{"compound": "SrSiO3", "space_group": "Pm-3m", "system": "O vacancy", "method": "DD-RSH-CAM", "remark": "further charges may be stable", "(+2/+1) double donor level above the valence band [eV]": 4.46, "(+2/+1) double donor level below the conduction band [eV]": 1.68, "(+1/0) donor level above the valence band [eV]": 4.61, "(+1/0) donor level below the conduction band [eV]": 1.53}